DFT results

With r2SCAN meta-GGA, we obtain for ZnCu2As2S3 in Amm2 a magnetization M of 0.00 μB per atom. With r2SCAN meta-GGA, we obtain for ZnSr2I6 in P21/c a magnetization M of 0.00 μB per atom. With r2SCAN meta-GGA, we obtain for Zr2Hf6C in Fm-3m a volume of 20.6 Å3/atom. With r2SCAN+U, we obtain for Ho5Cr2O12 in C2 (remark: 4f moments left out; the magnetic order is undecided) a magnetization M of 0.16 μB per atom. With r2SCAN meta-GGA, we obtain for the (101) surface of Fe9Si in I41/a a surface formation energy of 2.51 J/m^2. With r2SCAN+rVV10, we obtain for NiYLaS5 in C2/m a formation energy per atom of -1.66 eV atom⁻¹. With r2SCAN meta-GGA, we obtain for Be12Nb in Cmcm a magnetization M of 0.00 μB per atom. Calculations on Pt2CoMo in C2/m with r2SCAN meta-GGA (remark: the magnetic order is undecided) yield a maximum local magnetic moment of 2.14 Bohr magnetons, a μ_0M_s of 0.42 T, a magnitude of the spin polarisation of the Fermi-level density of states of 17 % and a ferromagnetic stabilization energy relative to the lowest competing magnetic order of 0.0 meV per magnetic atom. With r2SCAN+rVV10, we obtain for Hf2TeO6 in P21/c a computed band-gap energy of 3.68 eV. Calculations on ZrZn3S5 in Pmn21 with r2SCAN+rVV10 yield a magnetization M of 0.00 μB per atom. Calculations on MnZrSi in Pnma with DFT (PBEsol) yield a maximum local magnetic moment of 1.80 Bohr magnetons, a μ_0M_s of 0.00 T, a magnitude of the spin polarisation of the Fermi-level density of states of 0.00 % and a ferromagnetic stabilization energy relative to the lowest competing magnetic order of -11 meV per magnetic atom. With r2SCAN meta-GGA, we obtain for Al3MnYLu in P63mc a K_0 of 82 GPa. With r2SCAN meta-GGA, we obtain for PdFe3Sb4 in P63/mmc a maximum local magnetic moment of 2.56 Bohr magnetons, a μ_0M_s of 0.00 T, a magnitude of the spin polarisation of the Fermi-level density of states of 0.00 % and a ferromagnetic stabilization energy relative to the lowest competing magnetic order of -16 meV per magnetic atom. Calculations on Ti2MoC3 in Pnma with DFT (PBEsol) yield an ω_ln of 14.8 meV, a clean-limit London penetration depth of 68 nm, a coherence length ξ of the defect-free superconductor of 30 nm, a Fermi-surface variation of the superconducting energy gap Δ of 81 % and a product λ⟨ω²⟩ of EPC constant and mean square phonon frequency of 1154 meV². With r2SCAN meta-GGA, we obtain for Be4Ba4Si19 in I-43m a shear modulus μ of 68 GPa and a modulus of elasticity in tension of 157 GPa. With r2SCAN+DMFT at 600 K with a fixed double counting, paramagnetic, we obtain for MnCoB2 in Pmc21 (double counting: fixed, bands: r2scan, kelvin: 600) a computed paramagnetic-phase band gap from dynamical mean-field theory of 0.0 eV, a long-lived local magnetic moment (DMFT) of 0.76 Bohr magnetons and an instantaneous on-site magnetic moment m_inst (DMFT) of 2.04 Bohr magnetons. Calculations on Al2B in C2/m with r2SCAN meta-GGA yield a magnetization M of 0.00 μB per atom. With PET-MAD, harmonic, on a structure that the potential relaxed and DFT didn't, we obtain for Sc2BiSe5 in C2/m a lowest Γ-point optical phonon frequency from a machine-learned potential (negative if imaginary) of 31 cm-1, a highest Γ-point phonon frequency without LO-TO splitting (machine-learning potential) of 277 cm-1, a MLIP-predicted frequency of the softest cell-doubling mode (negative for an unstable mode) of 12 cm-1, a wavenumber of the largest imaginary mode from a machine-learned force field (written as negative, 0 if absent) of 0 cm-1, a maximum phonon frequency (machine-learning potential) of 283 cm-1 and a MLIP-predicted mean phonon wavenumber of 138 cm-1. Calculations on CoFe2VTa2Sb3 in P3m1 with r2SCAN meta-GGA (remark: the magnetic order is undecided) yield a maximum local magnetic moment of 1.52 Bohr magnetons, a μ_0M_s of 0.08 T and a magnitude of the spin polarisation of the Fermi-level density of states of 100 %. With r2SCAN meta-GGA, we obtain for Ta4LaO12 in Im-3m (remark: the magnetic order is undecided) a maximum local magnetic moment of 0.09 Bohr magnetons, a μ_0M_s of 0.05 T, a magnitude of the spin polarisation of the Fermi-level density of states of 74 % and a ferromagnetic stabilization energy relative to the lowest competing magnetic order of 3 meV per magnetic atom. Calculations on PdNiBa2O5 in P2/m with r2SCAN+U yield a volume of 15.1 Å3/atom. With r2SCAN+rVV10, we obtain for SnPdFeGeS4 in P1 a formation energy per atom of -0.34 eV atom⁻¹. With r2SCAN+rVV10, we obtain for Co5SiP2 in P-4m2 a computed band-gap energy of 0.00 eV. Calculations on PtLa2Ge2 in Cmcm with r2SCAN meta-GGA yield a formation energy per atom of -1.08 eV atom⁻¹. Calculations on Cu2PdNi in P4/mmm (double counting: fixed, bands: r2scan, kelvin: 600) with r2SCAN+DMFT at 600 K with a fixed double counting, paramagnetic yield a computed paramagnetic-phase band gap from dynamical mean-field theory of 0.0 eV, a largest long-lived local moment along one axis in paramagnetic DMFT of 0.28 Bohr magnetons and a largest instantaneous local magnetic moment along one axis from DMFT of 0.96 Bohr magnetons. Calculations on CoGaSb2 in P21/c with r2SCAN+rVV10 yield a formation energy per atom of -0.07 eV atom⁻¹. Calculations on AgSiTe2 in P21/c (non-spin-polarized) with r2SCAN+rVV10 yield a volume of 29.6 Å3/atom. With r2SCAN meta-GGA, we obtain for Nb2SnO6 in C2/c a ρ_calc of 5.67 g cm⁻³, a decomposition energy (negative if stable) of -29 meV/atom and a cohesive energy per atom of 6.27 eV atom⁻¹. Calculations on Mo2MgO4 in Ima2 with r2SCAN+U yield a magnetization M of 0.00 μB per atom. With r2SCAN+U+rVV10, we obtain for Ni2TiRuCl12 in P312 a volume of 22.4 Å3/atom. With r2SCAN+rVV10, we obtain for Mn2Zn4Sr2As2Te5 in I-4m2 a ρ_calc of 5.56 g cm⁻³, a decomposition energy (negative if stable) of 71 meV/atom and a cohesive energy per atom of 3.22 eV atom⁻¹. With r2SCAN+U, we obtain for Ni2GeO4 in Fd-3m an E(lowest non-altermagnetic order) − E(lowest altermagnetic order) of -12.1 meV per magnetic atom.